Crystal	Space group	System	Theory	Remark	Result	experiment
tetragonal Nb4SiB	P4/mcc, #124	-	DFT-r2SCAN	-	mean atomic volume 15.0 Å3/atom	-
orthorhombic Nb3N2	Immm, #71	V_{N}^× defect	DFT-r2SCAN	-	change in net magnetic moment per vacancy 0.00 μB	-
monoclinic gallium(III) sulfide	-	-	DFT-r2SCAN	-	density 3.56 g/cm^3; energy above the convex hull of competing phases -32 meV/atom; cohesive energy (E_coh) 3.72 eV per atom	density = 3.75 g/cm³, cohesive energy = 3.92 eV per atom (heats of formation)
(0001)-oriented hexagonal Ga3Zr10Sb3 surface	P-62m, #189	-	DFT-r2SCAN	-	non-dissociative CO2 adsorption energy with the r2SCAN functional -3.47 eV	-
tetragonal AlInCu2Te4	I-4, #82	Cd_{In} defect	a hydrogen-like model (on r²SCAN+rVV10's band mass)	a hydrogen-like estimate	acceptor ionization energy 0.05 eV; deepest defect transition level, from the nearer of the VBM and CBM 0.05 eV	-
monoclinic K2Se2O7	C2/c, #15	gap: G0W0, wavelength: 589, thickness: 500	r²SCAN+rVV10	-	computed E_P at the smallest direct gap 0.01 eV	-
rhombohedral Sc2CO	R-3m, #166	-	DFT-r2SCAN	-	density 4.09 g/cm^3; energy above the convex hull of competing phases 20 meV/atom; cohesive energy (E_coh) 6.75 eV per atom	-
monoclinic Sc2Sr2O5	C2/m, #12	-	DFT-r2SCAN	-	formation enthalpy -3.42 eV per atom	-
monoclinic Be16Si16As31N	C2, #5	-	r²SCANh	-	formation enthalpy -0.31 eV per atom	-
(101)-oriented tetragonal Ga16Ge7CS8 surface	I-4, #82	-	DFT-r2SCAN	may be polar	surface energy γ 0.78 J m⁻²	-
orthorhombic AlMgH5	C2221, #20	-	DFT-HSE06	-	magnetic moment 0.00 Bohr magnetons per atom	-
YAP (yttrium orthoaluminate)	-	-	G0W0@r²SCAN	-	computed G₀W₀ gap 8.38 eV	-